Calculated properties

| Compound | Symmetry | measured | Theory | Formation energy from the elements [eV/atom] |
|---|---|---|---|---|
| CaLa3Rh | Pm-3m | - | DFT-r2SCAN | -0.30 |
| BaSr2SnN | #123 | - | r2SCAN+rVV10 | -0.78 |
| Y3Ni4Zn2 | #38 | - | DFT-r2SCAN | -0.37 |
| Ag8TeCl6 | R-3 | - | DFT-r2SCAN | -0.51 |
| Er2CoSi2 | C2/m | - | DFT-r2SCAN | -0.80 |
| C24H20N4 | #121 | - | r2SCAN+rVV10 | 0.03 |
| C18H13N3O3 | #2 | - | r2SCAN+rVV10 | -0.04 |
| Ba7Au4Zn | #8 | - | DFT-r2SCAN | -0.53 |
| Cr3C | #63 | - | DFT-r2SCAN | 0.11 |
| Mg3Pd6Pt | P21/m | - | DFT-r2SCAN | -0.51 |
| CuAu9In2 | #123 | - | DFT-r2SCAN | -0.08 |
| Ti5Ir | Cmmm | - | DFT-r2SCAN | -0.36 |
| Ti3TaCo2 | #123 | - | DFT-r2SCAN | -0.25 |
| Cs2MgMnBr6 | #166 | - | r2SCAN+U+rVV10 | -1.76 |
| Ag2PSe4 | #63 | - | DFT-r2SCAN | -0.05 |
| Fe2Ta2O7 | #12 | - | r2SCAN+U | -2.52 |
| Tl2SmHoS4 | P2/m | - | r2SCAN+rVV10 | -1.72 |
| Sc4Ni2CuGa | #166 | - | DFT-r2SCAN | -0.46 |
| La2AgScSe5 | #36 | - | r2SCAN+rVV10 | -1.85 |
| ZrTa3 | #65 | - | DFT-r2SCAN | 0.10 |
| KBaHgBi | F-43m | - | r2SCAN+rVV10 | -0.76 |
| CrFe2SnC | #12 | - | DFT-r2SCAN | 0.13 |
| Zr2V6Sb9 | #129 | - | DFT-r2SCAN | -0.35 |
| CsCuScF6 | #74 | - | DFT-r2SCAN | -3.21 |
| La5Al9 | #166 | - | DFT-r2SCAN | -0.51 |
| Ba2Sr2BiSbO | I4mm | - | r2SCAN+rVV10 | -1.83 |
| SrSO3 | #11 | SrSO3 (phase not stated): formation enthalpy -1177 kJ/mol (298 K) | DFT-r2SCAN | -2.36 |
| Tl2SbF5 | Cmcm | - | r2SCAN+rVV10 | -2.27 |
| BaAg2P2 | #139 | - | DFT-r2SCAN | -0.54 |
| CrVO4 | C2/m | - | r2SCAN+U | -2.33 |
| BaEuCu2Sb2 | #164 | - | r2SCAN+rVV10 | -0.84 |
| Ba2NF | #227 | - | DFT-r2SCAN | -1.96 |